DFT results

HSE06 with spin–orbit coupling gives holes in ZrP2Se6 (R3) a highest power factor over relaxation time (300 K) of 14 ×10¹⁰ W/(m K² s), a highest power factor over relaxation time (600 K) of 22 ×10¹⁰ W/(m K² s) and a highest power factor over relaxation time (900 K) of 24 ×10¹⁰ W/(m K² s).